Calculated properties

compound & space group & case & experimental value & functional & result \\
\hline
KCoFe$_3$O$_7$ & P3 & transition: Néel & - & PBE+U fit to orders & Curie-Weiss temperature from energy mapping -1896 K \\
Nb2VO6 & P42/mnm & transition: Néel & - & r2SCAN+rVV10 fit to orders & Curie-Weiss temperature from energy mapping -41 K \\
CrF$_3$ (chromium trifluoride) & R$\bar{3}$c & transition: Néel & Curie-Weiss temperature -124 K & r2SCAN+U fit to orders & Curie-Weiss temperature from energy mapping -24 K; magnon band width W$_{mag}$ (fit to spin configurations) 6 meV; spin-wave velocity v$_{sw}$ from exchange constants fitted to different magnetic orders 1.8 km s⁻¹ \\
MnVSe$_2$ & R3m & transition: Néel & - & r2SCAN fit to orders & Curie-Weiss temperature from energy mapping -1193 K \\